Relaxed structures from a DFT study of Ga on B's site at the perfect screw dislocation in BN (F-43m)

They can include metastable forms and reference structures, such as a clean host or a free molecule. Learned potentials proposed many of the starting structures, and made any amorphous part.

The defect in the perfect supercell (B287GaN288, charge +2), relaxed in r2SCAN:
576
Lattice="13.2641 -12.5055 0 13.2641 12.5055 0 0 0 10.2107" pbc="T T T"
N 13.265 -10.941 0
B 14.736 -10.425 0.001
N 10.316 -8.852 0
N 14.734 -8.86 0
B 11.789 -8.336 0.001
B 16.204 -8.345 0.001
N 7.368 -6.77 -0.001
N 11.787 -6.772 0
N 16.199 -6.779 0.002
B 8.841 -6.252 0.001
B 13.258 -6.255 0.001
B 17.665 -6.265 0.005
N 8.842 -4.688 -0.001
N 13.257 -4.69 0
N 17.641 -4.692 0.018
B 5.896 -4.169 0
B 10.314 -4.17 0.001
B 14.727 -4.171 0.002
B 19.099 -4.184 0.012
N 5.897 -2.604 -0.001
N 10.316 -2.606 -0.001
N 14.734 -2.606 0
N 23.583 -2.602 0.003
B 2.95 -2.086 0
B 7.369 -2.086 0
B 11.789 -2.088 0
B 16.206 -2.086 0.001
B 20.624 -2.028 0.012
N 2.949 -0.521 -0.001
N 7.37 -0.522 -0.001
N 11.791 -0.523 -0.001
N 16.21 -0.52 -0.001
N 20.621 -0.478 0.017
N 25.058 -0.516 0
B 0.002 -0.001 0.001
B 4.422 -0.003 0.001
B 8.843 -0.004 0
B 13.264 -0.004 0
B 17.682 0.002 0.001
B 22.109 0.02 0.005
N 4.421 1.561 0
N 8.844 1.56 -0.001
N 13.266 1.561 -0.001
N 17.684 1.567 0
N 22.107 1.578 0.001
B 5.895 2.078 0.001
B 10.319 2.077 0
B 14.738 2.081 0
B 19.156 2.092 0.002
B 23.582 2.091 0.001
N 5.893 3.642 0
N 10.321 3.64 0
N 14.74 3.647 -0.001
N 19.158 3.655 0
B 7.369 4.161 0.002
B 11.794 4.161 0.001
B 16.212 4.168 0
B 20.631 4.172 0.001
N 7.367 5.729 0.003
N 11.798 5.727 0.001
N 16.215 5.733 -0.001
B 8.869 6.216 0.041
B 13.27 6.249 0.001
B 17.687 6.253 0
N 13.273 7.815 0
N 17.688 7.818 -0.001
B 10.358 8.321 0.041
B 14.744 8.335 0
N 14.742 9.901 -0.001
B 11.795 10.421 0.002
N 8.951 7.74 0.177
B 12.527 -10.422 1.277
N 12.525 -8.857 1.276
N 16.946 -8.86 1.276
B 9.578 -8.334 1.277
B 13.997 -8.34 1.277
N 9.578 -6.771 1.276
N 13.995 -6.775 1.277
N 18.417 -6.777 1.276
B 6.631 -6.252 1.277
B 11.05 -6.253 1.277
B 15.465 -6.257 1.279
N 6.633 -4.687 1.275
N 11.05 -4.689 1.276
N 15.459 -4.69 1.282
N 19.893 -4.694 1.276
B 8.105 -4.169 1.277
B 12.522 -4.171 1.277
B 16.925 -4.172 1.285
B 21.389 -4.184 1.325
N 3.688 -2.604 1.276
N 8.106 -2.605 1.276
N 12.525 -2.606 1.276
N 16.942 -2.604 1.278
N 21.373 -2.601 1.276
B 5.16 -2.086 1.277
B 9.579 -2.087 1.277
B 13.998 -2.087 1.277
B 18.417 -2.083 1.278
B 22.846 -2.082 1.279
N 0.74 -0.52 1.276
N 5.16 -0.522 1.276
N 9.581 -0.523 1.276
N 14 -0.522 1.276
N 18.418 -0.515 1.278
N 22.844 -0.514 1.276
B 2.212 -0.002 1.277
B 6.633 -0.004 1.277
B 11.054 -0.006 1.276
B 15.473 -0.002 1.277
B 19.889 0.019 1.285
B 24.319 0.002 1.277
N 2.211 1.563 1.276
N 6.633 1.56 1.276
N 11.056 1.558 1.276
N 15.475 1.564 1.276
N 19.891 1.579 1.281
N 24.318 1.567 1.276
B 3.684 2.08 1.277
B 8.106 2.077 1.277
B 12.529 2.078 1.277
B 16.947 2.084 1.277
B 21.367 2.092 1.279
N 8.108 3.64 1.277
N 12.532 3.643 1.276
N 16.949 3.65 1.276
N 21.369 3.655 1.277
B 9.589 4.147 1.287
B 5.156 4.163 1.277
B 14.004 4.164 1.277
B 18.421 4.171 1.277
N 9.598 5.695 1.298
N 14.007 5.73 1.276
N 18.423 5.735 1.276
B 6.629 6.247 1.279
B 11.07 6.239 1.287
B 15.479 6.251 1.276
N 11.095 7.812 1.298
N 15.481 7.816 1.275
B 12.549 8.333 1.287
B 16.952 8.336 1.276
N 12.535 9.901 1.277
B 14.005 10.421 1.277
N 13.264 -10.941 2.552
B 14.737 -10.423 2.553
N 10.315 -8.855 2.552
N 14.736 -8.858 2.552
B 11.787 -8.338 2.553
B 16.209 -8.34 2.553
N 7.368 -6.77 2.552
N 11.787 -6.773 2.552
N 16.207 -6.775 2.553
B 8.841 -6.252 2.553
B 13.258 -6.255 2.554
B 17.681 -6.256 2.554
N 8.841 -4.688 2.552
N 13.257 -4.69 2.553
N 17.678 -4.69 2.554
B 5.896 -4.169 2.553
B 10.313 -4.17 2.553
B 14.728 -4.171 2.555
B 19.155 -4.171 2.554
N 5.897 -2.604 2.552
N 10.316 -2.606 2.552
N 14.733 -2.605 2.553
N 19.157 -2.604 2.551
N 23.585 -2.605 2.554
B 2.951 -2.085 2.553
B 7.369 -2.087 2.553
B 11.788 -2.088 2.553
B 16.207 -2.085 2.554
B 20.631 -2.082 2.554
N 2.95 -0.52 2.552
N 7.37 -0.522 2.552
N 11.791 -0.524 2.552
N 16.209 -0.519 2.553
N 20.631 -0.514 2.553
N 25.056 -0.519 2.552
B 0.001 -0.001 2.553
B 4.423 -0.002 2.553
B 8.843 -0.005 2.553
B 13.264 -0.004 2.553
B 17.681 0.001 2.554
B 22.105 0.003 2.554
N 4.422 1.562 2.552
N 8.845 1.558 2.553
N 13.266 1.56 2.552
N 17.683 1.567 2.553
N 22.105 1.568 2.552
B 5.896 2.08 2.553
B 10.321 2.072 2.555
B 14.738 2.081 2.553
B 19.155 2.091 2.555
B 23.579 2.085 2.553
N 5.895 3.645 2.552
N 10.325 3.632 2.557
N 14.741 3.646 2.552
N 19.157 3.654 2.553
B 7.37 4.162 2.554
B 11.798 4.157 2.555
B 16.213 4.168 2.553
B 20.631 4.172 2.554
N 7.371 5.728 2.554
N 11.803 5.723 2.556
N 16.216 5.733 2.551
B 8.85 6.238 2.564
B 13.275 6.247 2.555
B 17.687 6.253 2.553
N 8.85 7.812 2.583
N 13.283 7.815 2.556
N 17.689 7.818 2.551
B 10.331 8.333 2.563
B 14.749 8.335 2.555
N 14.744 9.901 2.552
B 11.795 10.42 2.554
B 12.526 -10.422 3.829
N 12.525 -8.857 3.828
N 16.948 -8.859 3.828
B 9.577 -8.336 3.829
B 13.998 -8.339 3.829
N 9.577 -6.772 3.828
N 13.997 -6.774 3.828
N 18.421 -6.775 3.828
B 6.631 -6.251 3.829
B 11.049 -6.254 3.829
B 15.47 -6.255 3.829
N 6.633 -4.687 3.828
N 11.049 -4.689 3.828
N 15.468 -4.69 3.828
N 19.894 -4.69 3.828
B 8.105 -4.169 3.829
B 12.521 -4.171 3.829
B 16.943 -4.171 3.829
B 21.374 -4.174 3.829
N 3.689 -2.604 3.828
N 8.106 -2.605 3.828
N 12.524 -2.606 3.828
N 16.945 -2.604 3.828
N 21.37 -2.602 3.828
B 5.16 -2.086 3.829
B 9.579 -2.087 3.829
B 13.997 -2.086 3.829
B 18.419 -2.085 3.829
B 22.845 -2.085 3.829
N 0.739 -0.52 3.828
N 5.16 -0.521 3.828
N 9.581 -0.524 3.828
N 14 -0.522 3.828
N 18.42 -0.518 3.828
N 22.844 -0.518 3.828
B 2.212 -0.002 3.829
B 6.633 -0.003 3.829
B 11.055 -0.007 3.83
B 15.472 -0.001 3.829
B 19.893 0.003 3.829
B 24.318 0 3.829
N 2.211 1.563 3.828
N 6.633 1.561 3.828
N 11.058 1.554 3.829
N 15.474 1.564 3.828
N 19.894 1.569 3.828
N 24.317 1.565 3.828
B 3.684 2.082 3.829
B 8.107 2.078 3.829
B 12.53 2.076 3.829
B 16.947 2.085 3.829
B 21.367 2.087 3.829
N 8.109 3.642 3.828
N 12.534 3.641 3.828
N 16.949 3.65 3.828
N 21.368 3.652 3.828
B 5.157 4.165 3.829
B 9.586 4.154 3.83
B 14.006 4.163 3.829
B 18.421 4.172 3.829
N 9.589 5.72 3.828
N 14.011 5.729 3.828
N 18.423 5.736 3.828
B 6.631 6.249 3.829
B 11.064 6.243 3.829
B 15.482 6.251 3.829
N 11.069 7.812 3.828
N 15.486 7.816 3.828
B 12.541 8.334 3.829
B 16.954 8.336 3.829
N 12.533 9.9 3.828
B 14.006 10.42 3.829
N 13.264 -10.941 5.104
B 14.737 -10.423 5.105
N 10.315 -8.855 5.104
N 14.736 -8.858 5.104
B 11.787 -8.338 5.105
B 16.209 -8.34 5.105
N 7.368 -6.77 5.104
N 11.787 -6.773 5.104
N 16.207 -6.775 5.104
B 8.841 -6.252 5.105
B 13.258 -6.255 5.105
B 17.681 -6.256 5.105
N 8.841 -4.688 5.105
N 13.257 -4.69 5.103
N 17.679 -4.69 5.103
B 5.896 -4.169 5.106
B 10.313 -4.17 5.106
B 14.728 -4.171 5.103
B 19.155 -4.171 5.105
N 5.897 -2.604 5.105
N 10.316 -2.606 5.105
N 14.733 -2.605 5.104
N 19.157 -2.604 5.105
N 23.585 -2.605 5.103
B 2.951 -2.085 5.105
B 7.369 -2.086 5.106
B 11.788 -2.088 5.106
B 16.207 -2.085 5.104
B 20.631 -2.082 5.104
N 2.95 -0.52 5.104
N 7.37 -0.522 5.105
N 11.791 -0.524 5.105
N 16.209 -0.519 5.104
N 20.631 -0.514 5.103
N 25.056 -0.519 5.104
B 0.001 -0.001 5.105
B 4.423 -0.002 5.105
B 8.843 -0.005 5.106
B 13.264 -0.004 5.106
B 17.681 0.001 5.104
B 22.105 0.003 5.104
N 4.422 1.563 5.104
N 8.845 1.558 5.104
N 13.266 1.56 5.105
N 17.683 1.567 5.104
N 22.105 1.568 5.104
B 5.896 2.08 5.105
B 10.321 2.072 5.104
B 14.738 2.081 5.106
B 19.155 2.091 5.103
B 23.579 2.085 5.105
N 5.896 3.645 5.104
N 10.325 3.632 5.1
N 14.741 3.646 5.105
N 19.157 3.655 5.103
B 7.37 4.162 5.105
B 11.798 4.157 5.104
B 16.213 4.167 5.106
B 20.631 4.172 5.105
N 7.371 5.728 5.103
N 11.803 5.723 5.1
N 16.216 5.733 5.105
B 8.849 6.238 5.095
B 13.275 6.247 5.104
B 17.687 6.253 5.106
N 8.85 7.811 5.073
N 13.283 7.815 5.1
N 17.689 7.818 5.105
B 10.331 8.333 5.095
B 14.749 8.335 5.104
N 14.744 9.901 5.104
B 11.795 10.42 5.105
B 21.388 -4.184 6.334
B 12.527 -10.422 6.381
N 12.525 -8.857 6.38
N 16.946 -8.86 6.381
B 9.578 -8.334 6.381
B 13.997 -8.34 6.381
N 9.578 -6.771 6.38
N 13.995 -6.775 6.38
N 18.417 -6.777 6.38
B 6.632 -6.252 6.382
B 11.05 -6.253 6.381
B 15.465 -6.257 6.379
N 6.633 -4.687 6.381
N 11.05 -4.689 6.381
N 15.459 -4.69 6.375
N 19.894 -4.694 6.38
B 8.105 -4.169 6.382
B 12.522 -4.171 6.381
B 16.925 -4.172 6.373
N 3.688 -2.604 6.381
N 8.106 -2.605 6.381
N 12.525 -2.606 6.381
N 16.942 -2.603 6.378
N 21.373 -2.601 6.38
B 5.16 -2.086 6.382
B 9.579 -2.087 6.382
B 13.998 -2.087 6.381
B 18.417 -2.083 6.38
B 22.846 -2.082 6.38
N 0.74 -0.52 6.38
N 5.16 -0.522 6.381
N 9.581 -0.523 6.381
N 14 -0.522 6.381
N 18.418 -0.515 6.378
N 22.844 -0.514 6.38
B 2.212 -0.002 6.382
B 6.633 -0.004 6.382
B 11.054 -0.006 6.383
B 15.473 -0.002 6.382
B 19.889 0.02 6.373
B 24.319 0.002 6.381
N 2.211 1.563 6.381
N 6.633 1.56 6.38
N 11.056 1.558 6.381
N 15.475 1.564 6.381
N 19.891 1.579 6.375
N 24.318 1.567 6.38
B 3.684 2.08 6.382
B 8.107 2.077 6.382
B 12.529 2.078 6.382
B 16.947 2.084 6.381
B 21.367 2.093 6.379
N 8.108 3.641 6.379
N 12.532 3.643 6.381
N 16.949 3.65 6.381
N 21.369 3.655 6.38
B 9.589 4.147 6.373
B 5.156 4.163 6.382
B 14.004 4.165 6.382
B 18.421 4.171 6.381
N 9.598 5.696 6.359
N 14.007 5.73 6.381
N 18.423 5.735 6.381
B 6.629 6.247 6.38
B 11.07 6.239 6.372
B 15.479 6.251 6.382
N 11.095 7.812 6.358
N 15.481 7.816 6.381
B 12.549 8.333 6.372
B 16.952 8.336 6.382
N 12.535 9.901 6.379
B 14.005 10.421 6.381
N 8.951 7.74 7.479
N 17.641 -4.693 7.638
B 19.099 -4.184 7.647
B 20.624 -2.026 7.646
N 20.621 -0.477 7.639
B 8.868 6.216 7.619
B 10.358 8.321 7.617
N 13.265 -10.941 7.657
B 14.736 -10.425 7.658
N 10.316 -8.852 7.657
N 14.734 -8.86 7.657
B 11.789 -8.336 7.658
B 16.204 -8.345 7.657
N 7.368 -6.77 7.657
N 11.787 -6.772 7.657
N 16.199 -6.779 7.655
B 8.841 -6.252 7.658
B 13.258 -6.255 7.658
B 17.665 -6.265 7.653
N 8.842 -4.688 7.657
N 13.257 -4.69 7.657
B 5.896 -4.169 7.659
B 10.314 -4.17 7.658
B 14.727 -4.171 7.656
N 5.897 -2.604 7.657
N 10.316 -2.606 7.657
N 14.734 -2.606 7.657
N 19.153 -2.601 7.659
N 23.583 -2.602 7.654
B 2.95 -2.086 7.658
B 7.369 -2.086 7.659
B 11.789 -2.088 7.658
B 16.206 -2.086 7.657
N 2.949 -0.521 7.657
N 7.37 -0.522 7.657
N 11.791 -0.523 7.657
N 16.21 -0.52 7.657
N 25.059 -0.516 7.656
B 0.002 -0.001 7.657
B 4.422 -0.003 7.658
B 8.843 -0.004 7.659
B 13.264 -0.004 7.659
B 17.682 0.002 7.657
B 22.109 0.021 7.653
N 4.421 1.561 7.657
N 8.844 1.56 7.657
N 13.266 1.561 7.658
N 17.684 1.568 7.657
N 22.107 1.578 7.655
B 5.895 2.078 7.658
B 10.319 2.076 7.659
B 14.738 2.081 7.659
B 19.155 2.092 7.656
B 23.582 2.091 7.657
N 5.893 3.642 7.657
N 10.321 3.64 7.657
N 14.74 3.647 7.657
N 19.158 3.655 7.657
B 7.368 4.161 7.657
B 11.794 4.161 7.658
B 16.213 4.167 7.658
B 20.631 4.173 7.658
N 7.367 5.728 7.654
N 11.798 5.727 7.655
N 16.215 5.733 7.657
B 13.27 6.249 7.658
B 17.687 6.253 7.658
N 13.274 7.815 7.656
N 17.688 7.818 7.657
B 14.744 8.335 7.659
N 14.742 9.901 7.657
B 11.795 10.421 7.657
B 12.529 -10.417 8.935
N 12.527 -8.854 8.934
N 16.939 -8.869 8.934
B 9.578 -8.334 8.935
B 13.997 -8.339 8.935
N 9.578 -6.77 8.934
N 13.995 -6.774 8.934
N 18.391 -6.808 8.934
B 6.632 -6.252 8.935
B 11.05 -6.253 8.935
B 15.464 -6.258 8.935
B 19.845 -6.288 8.935
N 19.682 -4.764 8.933
N 6.633 -4.687 8.934
N 11.051 -4.689 8.934
N 15.46 -4.691 8.934
B 8.105 -4.169 8.935
B 12.522 -4.171 8.935
B 16.924 -4.172 8.935
Ga 21.367 -4.168 8.934
N 3.687 -2.605 8.934
N 8.106 -2.605 8.934
N 12.525 -2.606 8.934
N 16.941 -2.605 8.934
N 21.369 -2.378 8.933
B 5.159 -2.086 8.935
B 9.579 -2.087 8.935
B 13.998 -2.087 8.935
B 18.416 -2.082 8.935
B 22.858 -2.028 8.935
N 0.739 -0.521 8.934
N 5.16 -0.522 8.934
N 9.581 -0.523 8.934
N 14.001 -0.522 8.934
N 18.42 -0.514 8.934
N 22.865 -0.478 8.933
B 2.211 -0.004 8.935
B 6.633 -0.003 8.935
B 11.054 -0.005 8.935
B 15.473 -0.002 8.935
B 19.888 0.021 8.934
B 24.328 0.018 8.934
N 2.209 1.56 8.934
N 6.633 1.561 8.934
N 11.056 1.559 8.934
N 15.475 1.564 8.934
N 19.893 1.579 8.933
N 24.324 1.577 8.934
B 3.68 2.076 8.935
B 8.107 2.079 8.935
B 12.529 2.079 8.935
B 16.947 2.085 8.935
B 21.368 2.093 8.935
N 8.107 3.645 8.934
N 12.531 3.644 8.934
N 16.949 3.65 8.934
N 21.369 3.655 8.934
B 5.143 4.149 8.935
B 9.583 4.16 8.935
B 14.003 4.165 8.935
B 18.421 4.171 8.935
N 9.588 5.727 8.934
N 14.006 5.731 8.934
N 18.423 5.735 8.934
B 11.06 6.246 8.935
B 15.478 6.251 8.935
N 11.061 7.811 8.933
N 15.48 7.816 8.934
B 12.534 8.334 8.935
B 16.952 8.336 8.935
N 12.53 9.9 8.934
B 14.004 10.419 8.935
N 19.153 -2.601 10.208
